Fe2Ca2N3 (No. 12); r²SCAN, quasi-harmonic to first order; direction-averaged linear expansion coefficient α_L(300 K) computed with the r2SCAN functional: 10.2 ×10⁻⁶ K⁻¹; mean linear CTE (300–1000 K, r2SCAN): 11.7 ×10⁻⁶ K⁻¹; mode-averaged Grüneisen parameter at 300 K calculated with the r²SCAN functional: 1.34; thermal pressure coefficient αK_T at 300 K calculated with r²SCAN: 3.39 MPa/K
CsMgF3 (Pm-3m); r²SCAN, quasi-harmonic to first order; direction-averaged linear expansion coefficient α_L(300 K) computed with the r2SCAN functional: 21.9 ×10⁻⁶ K⁻¹; mode-averaged Grüneisen parameter at 300 K calculated with the r²SCAN functional: 1.83; thermal pressure coefficient αK_T at 300 K calculated with r²SCAN: 4.57 MPa/K
wakefieldite (yttrium orthovanadate); r²SCAN, quasi-harmonic to first order; direction-averaged linear expansion coefficient α_L(300 K) computed with the r2SCAN functional: 3.5 ×10⁻⁶ K⁻¹; mean linear CTE (300–1000 K, r2SCAN): 4.6 ×10⁻⁶ K⁻¹; mode-averaged Grüneisen parameter at 300 K calculated with the r²SCAN functional: 0.62; thermal pressure coefficient αK_T at 300 K calculated with r²SCAN: 1.43 MPa/K [expt.: linear thermal expansion coefficient 7.3 10⁻⁶/K]
AcC2 (No. 139); r²SCAN, quasi-harmonic to first order; direction-averaged linear expansion coefficient α_L(300 K) computed with the r2SCAN functional: 9.5 ×10⁻⁶ K⁻¹; mean linear CTE (300–1000 K, r2SCAN): 10.3 ×10⁻⁶ K⁻¹; mode-averaged Grüneisen parameter at 300 K calculated with the r²SCAN functional: 1.38; thermal pressure coefficient αK_T at 300 K calculated with r²SCAN: 2.39 MPa/K
Nb3CuO8 (No. 14); r²SCAN, quasi-harmonic to first order; direction-averaged linear expansion coefficient α_L(300 K) computed with the r2SCAN functional: 9.5 ×10⁻⁶ K⁻¹; mean linear CTE (300–1000 K, r2SCAN): 10.5 ×10⁻⁶ K⁻¹; mode-averaged Grüneisen parameter at 300 K calculated with the r²SCAN functional: 1.39; thermal pressure coefficient αK_T at 300 K calculated with r²SCAN: 3.81 MPa/K
L12 Ni3Mn; r²SCAN, quasi-harmonic to first order; direction-averaged linear expansion coefficient α_L(300 K) computed with the r2SCAN functional: 11.3 ×10⁻⁶ K⁻¹; mean linear CTE (300–1000 K, r2SCAN): 12.1 ×10⁻⁶ K⁻¹; mode-averaged Grüneisen parameter at 300 K calculated with the r²SCAN functional: 1.82; thermal pressure coefficient αK_T at 300 K calculated with r²SCAN: 6.23 MPa/K
ThC2 (I4/mmm); r²SCAN, quasi-harmonic to first order; direction-averaged linear expansion coefficient α_L(300 K) computed with the r2SCAN functional: 7.3 ×10⁻⁶ K⁻¹; mean linear CTE (300–1000 K, r2SCAN): 8.2 ×10⁻⁶ K⁻¹; mode-averaged Grüneisen parameter at 300 K calculated with the r²SCAN functional: 1.51; thermal pressure coefficient αK_T at 300 K calculated with r²SCAN: 3.12 MPa/K [expt.: ThC2 (α, C2/c): linear thermal expansion coefficient 8.46 10⁻⁶/K]
CsVN2 (Fd-3m); r²SCAN, quasi-harmonic to first order; direction-averaged linear expansion coefficient α_L(300 K) computed with the r2SCAN functional: 2.5 ×10⁻⁶ K⁻¹; mean linear CTE (300–1000 K, r2SCAN): 3.6 ×10⁻⁶ K⁻¹; mode-averaged Grüneisen parameter at 300 K calculated with the r²SCAN functional: 0.47; thermal pressure coefficient αK_T at 300 K calculated with r²SCAN: 0.86 MPa/K
h-MgO (P63/mmc); r²SCAN, quasi-harmonic to first order; direction-averaged linear expansion coefficient α_L(300 K) computed with the r2SCAN functional: 8.4 ×10⁻⁶ K⁻¹; mean linear CTE (300–1000 K, r2SCAN): 10.6 ×10⁻⁶ K⁻¹; mode-averaged Grüneisen parameter at 300 K calculated with the r²SCAN functional: 1.22; thermal pressure coefficient αK_T at 300 K calculated with r²SCAN: 3.32 MPa/K [expt.: MgO (Fm-3m): linear thermal expansion coefficient 13 10⁻⁶/K (ceramic, 298 to 973 K); MgO (periclase, Fm-3m): Grüneisen parameter 1.53 (298 K)]
VCrAlGe (F-43m); r²SCAN, quasi-harmonic to first order; direction-averaged linear expansion coefficient α_L(300 K) computed with the r2SCAN functional: 14.7 ×10⁻⁶ K⁻¹; mean linear CTE (300–1000 K, r2SCAN): 15.5 ×10⁻⁶ K⁻¹; mode-averaged Grüneisen parameter at 300 K calculated with the r²SCAN functional: 1.73; thermal pressure coefficient αK_T at 300 K calculated with r²SCAN: 4.53 MPa/K
IrSc2O6 (No. 136); r²SCAN, quasi-harmonic to first order; direction-averaged linear expansion coefficient α_L(300 K) computed with the r2SCAN functional: 4.3 ×10⁻⁶ K⁻¹; mean linear CTE (300–1000 K, r2SCAN): 5.7 ×10⁻⁶ K⁻¹; mode-averaged Grüneisen parameter at 300 K calculated with the r²SCAN functional: 0.91; thermal pressure coefficient αK_T at 300 K calculated with r²SCAN: 2.44 MPa/K
Nd3Ba3NaSi6O20 (No. 40); r²SCAN, quasi-harmonic to first order; direction-averaged linear expansion coefficient α_L(300 K) computed with the r2SCAN functional: 7.8 ×10⁻⁶ K⁻¹; mean linear CTE (300–1000 K, r2SCAN): 8.9 ×10⁻⁶ K⁻¹; mode-averaged Grüneisen parameter at 300 K calculated with the r²SCAN functional: 1.10; thermal pressure coefficient αK_T at 300 K calculated with r²SCAN: 2.10 MPa/K; axial thermal expansivity along a at T = 300 K from r²SCAN: 5.7 ×10⁻⁶ K⁻¹; r2SCAN b-axis CTE at 300 K: 5.6 ×10⁻⁶ K⁻¹
Mg24Dy5 (No. 217); r²SCAN, quasi-harmonic to first order; direction-averaged linear expansion coefficient α_L(300 K) computed with the r2SCAN functional: 17.7 ×10⁻⁶ K⁻¹; mean linear CTE (300–1000 K, r2SCAN): 18.7 ×10⁻⁶ K⁻¹; mode-averaged Grüneisen parameter at 300 K calculated with the r²SCAN functional: 1.34; thermal pressure coefficient αK_T at 300 K calculated with r²SCAN: 2.17 MPa/K
RuGaO4 (No. 14); r²SCAN, quasi-harmonic to first order; direction-averaged linear expansion coefficient α_L(300 K) computed with the r2SCAN functional: 5.3 ×10⁻⁶ K⁻¹; mean linear CTE (300–1000 K, r2SCAN): 6.7 ×10⁻⁶ K⁻¹; mode-averaged Grüneisen parameter at 300 K calculated with the r²SCAN functional: 1.16; thermal pressure coefficient αK_T at 300 K calculated with r²SCAN: 3.41 MPa/K
Sn3Zn2O8 (No. 12); r²SCAN, quasi-harmonic to first order; direction-averaged linear expansion coefficient α_L(300 K) computed with the r2SCAN functional: 5.5 ×10⁻⁶ K⁻¹; mean linear CTE (300–1000 K, r2SCAN): 6.9 ×10⁻⁶ K⁻¹; mode-averaged Grüneisen parameter at 300 K calculated with the r²SCAN functional: 0.80; thermal pressure coefficient αK_T at 300 K calculated with r²SCAN: 2.05 MPa/K
Eu2Cu3Ag6In8 (R-3m); r²SCAN, quasi-harmonic to first order; direction-averaged linear expansion coefficient α_L(300 K) computed with the r2SCAN functional: 21.3 ×10⁻⁶ K⁻¹; mode-averaged Grüneisen parameter at 300 K calculated with the r²SCAN functional: 2.34; thermal pressure coefficient αK_T at 300 K calculated with r²SCAN: 4.70 MPa/K
SnCu5 (No. 216); r²SCAN, quasi-harmonic to first order; direction-averaged linear expansion coefficient α_L(300 K) computed with the r2SCAN functional: 22.9 ×10⁻⁶ K⁻¹; mode-averaged Grüneisen parameter at 300 K calculated with the r²SCAN functional: 2.95; thermal pressure coefficient αK_T at 300 K calculated with r²SCAN: 8.78 MPa/K
YAP (yttrium orthoaluminate); r²SCAN, quasi-harmonic to first order; direction-averaged linear expansion coefficient α_L(300 K) computed with the r2SCAN functional: 6.9 ×10⁻⁶ K⁻¹; mean linear CTE (300–1000 K, r2SCAN): 8.7 ×10⁻⁶ K⁻¹; mode-averaged Grüneisen parameter at 300 K calculated with the r²SCAN functional: 1.44; thermal pressure coefficient αK_T at 300 K calculated with r²SCAN: 4.23 MPa/K [expt.: linear thermal expansion coefficient 9 10⁻⁶/K (perovskite, single crystal)]
MnCrN2 (P4/mmm); r²SCAN, quasi-harmonic to first order; direction-averaged linear expansion coefficient α_L(300 K) computed with the r2SCAN functional: 6.8 ×10⁻⁶ K⁻¹; mean linear CTE (300–1000 K, r2SCAN): 8.2 ×10⁻⁶ K⁻¹; mode-averaged Grüneisen parameter at 300 K calculated with the r²SCAN functional: 1.38; thermal pressure coefficient αK_T at 300 K calculated with r²SCAN: 4.90 MPa/K
RhB (rhodium monoboride) (No. 194); r²SCAN, quasi-harmonic to first order; direction-averaged linear expansion coefficient α_L(300 K) computed with the r2SCAN functional: 7.9 ×10⁻⁶ K⁻¹; mean linear CTE (300–1000 K, r2SCAN): 9.3 ×10⁻⁶ K⁻¹; mode-averaged Grüneisen parameter at 300 K calculated with the r²SCAN functional: 2.06; thermal pressure coefficient αK_T at 300 K calculated with r²SCAN: 6.75 MPa/K
AgYO2 (No. 14); r²SCAN, quasi-harmonic to first order; direction-averaged linear expansion coefficient α_L(300 K) computed with the r2SCAN functional: 6.4 ×10⁻⁶ K⁻¹; mean linear CTE (300–1000 K, r2SCAN): 7.3 ×10⁻⁶ K⁻¹; mode-averaged Grüneisen parameter at 300 K calculated with the r²SCAN functional: 0.89; thermal pressure coefficient αK_T at 300 K calculated with r²SCAN: 2.18 MPa/K
NiCoTaTi (No. 216); r²SCAN, quasi-harmonic to first order; direction-averaged linear expansion coefficient α_L(300 K) computed with the r2SCAN functional: 5.5 ×10⁻⁶ K⁻¹; mean linear CTE (300–1000 K, r2SCAN): 5.7 ×10⁻⁶ K⁻¹; mode-averaged Grüneisen parameter at 300 K calculated with the r²SCAN functional: 1.08; thermal pressure coefficient αK_T at 300 K calculated with r²SCAN: 3.10 MPa/K
PON (phosphorus oxynitride) (No. 88); r²SCAN, quasi-harmonic to first order; direction-averaged linear expansion coefficient α_L(300 K) computed with the r2SCAN functional: 5.2 ×10⁻⁶ K⁻¹; mean linear CTE (300–1000 K, r2SCAN): 7.9 ×10⁻⁶ K⁻¹; mode-averaged Grüneisen parameter at 300 K calculated with the r²SCAN functional: 0.18; thermal pressure coefficient αK_T at 300 K calculated with r²SCAN: 0.26 MPa/K
gadolinium aluminate perovskite (No. 62); r²SCAN, quasi-harmonic to first order; direction-averaged linear expansion coefficient α_L(300 K) computed with the r2SCAN functional: 6.8 ×10⁻⁶ K⁻¹; mean linear CTE (300–1000 K, r2SCAN): 8.5 ×10⁻⁶ K⁻¹; mode-averaged Grüneisen parameter at 300 K calculated with the r²SCAN functional: 1.37; thermal pressure coefficient αK_T at 300 K calculated with r²SCAN: 4.01 MPa/K